monoclinic NaLiPtO3 (#11) by DFT-HSE06 => calculated energy gap 3.30 eV